Na2SnGeI6 (R3, no. 146) | DFT (LDA) | energy of formation: -1.04 eV per atom
Au2CuAl (P4/mmm) | DFT-PBEsol | energy of formation: -0.27 eV per atom
Tl2PtBr2Cl4 (I4/mmm, no. 139) | WC | energy of formation: -0.99 eV per atom
PdPtSb2 (P-3m1, no. 164) | r2SCAN+SOC | energy of formation: -0.43 eV per atom
Zr2N (R-3m, no. 166) | DFT-PBEsol | energy of formation: -1.32 eV per atom
Y2CuZnP2O2 (P-4m2) | DFT-r2SCAN | energy of formation: -2.00 eV per atom
BaPbF2Br2 (P4mm) | revTPSS (remark: doubtful: it includes the strain energy of another functional's geometry) | energy of formation: -2.47 eV per atom
WPt2Cu (P4/mmm, no. 123) | WC (remark: doubtful: it includes the strain energy of another functional's geometry) | energy of formation: -0.27 eV per atom